Computed values

| formula | symmetry | functional | remark | alloy formation enthalpy from the F-43m parent compounds InP and BP [meV atom⁻¹] |
|---|---|---|---|---|
| InBP₂ | P-4m2, no. 115 | r²SCAN | doubtful: it includes the strain energy of another functional's geometry | 406.8 |